First-principles data

Calculations on tetragonal Bi2LiLa (space group P4/nmm) with WC (remark: doubtful) yield a density of electronic states g(E) within roughly 0.2 eV on either side of the Fermi level of 0.287 states/eV per atom.
Calculations on LaScS2 (space group R-3m) (on the lattice of LaYS2) with PBEsol yield a basal-plane ρλ of 13.89 10⁻¹⁶ Ω m² and a ρ × λ parallel to the c axis of 10.79 10⁻¹⁶ Ω m².
Calculations on TiCu2Al (space group Fm-3m) with optB88-vdW yield a ΔHf of -0.32 eV/atom.
With HSE06, we obtain for trigonal ordered Si0.5Ge0.25Sn0.25 (space group P3m1) (remark: doubtful) a theoretical direct gap Eg,dir of 0.306 eV.
Calculations on orthorhombic ZnCaGe (space group Cmcm) with optB88-vdW yield a density of electronic states g(E) within roughly 0.4 eV on either side of the Fermi level of 0.261 states/eV per atom.
With r2SCAN, we obtain for Mg2Cd2SeTe3 (space group Fmm2) a bulk elastic modulus of 42 GPa.
Calculations on trigonal VTiBr6 (space group P-31m) with rVV10 yield a magnetic moment per atom of 0.00 μB/atom.
With r2SCAN, we obtain for trigonal Ga4N2PAs (space group P3m1) a ΔHf of -0.25 eV/atom.
With r²SCAN+D3(BJ), we obtain for orthorhombic Pd2CaBaO6 (space group Amm2) (remark: doubtful) an average ε∞ of 9.542 and a directionally averaged long-wavelength refractive index of 3.089.
With r2SCAN, we obtain for monoclinic H2AlCoO4 (space group Cm) (remark: doubtful: it includes the strain energy of another functional's geometry) a ΔHf of -1.86 eV/atom.
With PBEsol, we obtain for rhombohedral Zn2Cd3Se2Te3 (space group R3m) a theoretical direct gap Eg,dir of 0.322 eV.
With HSEsol, we obtain for cubic FeMoV2 (space group Fm-3m) a VRH Poisson's ratio of 0.284, a longitudinal wave speed cL in a polycrystal of 7.246 km/s, a shear sound speed (polycrystalline) of 3.977 km/s and an elastic Debye temperature θD of 570.2 K.
Calculations on tetragonal PbCs2Cl2At2 (space group I4/mmm) (at p = 1.5 GPa) with HISS yield a volume of 41.7 Å^3/atom.
Calculations on rhombohedral Al3ScInN5 (space group R3m) (under uniaxial strain of +1.2% in the [0001] direction) with r²SCAN+D3(BJ)+SOC yield an E(ε) − E(0) of 1.867 meV per atom and a uniaxial stress (tension positive) of 4.137 GPa.
Calculations on monoclinic Zn2RbCsI6 (space group Cm) with PBEsol (remark: doubtful: it relaxed to a cell whose proportions differ from the given one's by over 8%) yield a harmonic average of the effective mass of holes over crystal directions of 0.766 mₑ, a max. Γ phonon freq. (computed cell) of 196.4 cm^-1 and a ΔE_mix vs. Cmc21 CsZnI3 and Cmc21 RbZnI3 of 0.132 meV per atom.
With PBEsol, we obtain for tetragonal Pt2Mo2Ti3Hf (space group I4mm) (+2.4% biaxial strain parallel to (110)) a minimum optical phonon frequency ω_min at the Γ point (imaginary modes negative) of 63.94 cm^-1.